ε-Ag3Sn in Pmmn ((100) plane strained biaxially by +2%) was studied in HSE06 hybrid DFT (remark: doubtful), where its DOS near E_F (about ±0.2 eV) equals 0.251 states/eV per atom and its ΔE vs. the undeformed cell equals 5.758 meV atom⁻¹. MoO3 in P63 was studied in mTASK, where its directional harmonic mean hole mass ⟨1/m_h*⟩⁻¹ equals 6.737 m_e.